When Na4Sr2TiAs4 (Cmc21) is calculated with HSE06, the calculated band gap is 1.95 eV. We ran r²SCAN on CuGeAsS (Pmn2₁) and found that its calculated band gap is 0.22 eV. When SiS (Cmc2₁) is calculated with GW (G0W0 from r2SCAN), the calculated band gap is 1.17 eV. We ran r2SCAN+U on tialite (Al₂TiO₅) and found that its calculated band gap is 3.62 eV. When CaRh₂O₄ (Pnma) is calculated with HSE06, the calculated band gap is 2.75 eV. We ran DD-r2SCANH with spin-orbit coupling on ScNb₃O₉ (P2₁/m) and found that its calculated band gap is 4.59 eV. When BaAu₂SnS₄ (C222₁) is calculated with HSE06, the calculated band gap is 1.48 eV. When Na₈Si₇O₁₈ (R-3m) is calculated with r²SCAN, the calculated band gap is 5.40 eV.